Calculated properties

Crystal, Symmetry, Theory, "Computed excess of the least direct gap over the band gap, by the optimally tuned hybrid [eV]"
TlSbO4, #14, "an optimally tuned hybrid (PBE-based, with a spin-orbit correction)", 0.10
Cs2CuAsSe4, #82, "an optimally tuned hybrid (PBE-based, with a spin-orbit correction)", 0.01
CdTi4(AsO4)6, #148, "an optimally tuned hybrid (PBE-based, with a spin-orbit correction)", 0.00
LiAgP2S6, #12, "an optimally tuned hybrid (PBE-based, with a spin-orbit correction)", 0.38
tungstenite (WS2), #194, "an optimally tuned hybrid (PBE-based, with a spin-orbit correction)", 0.67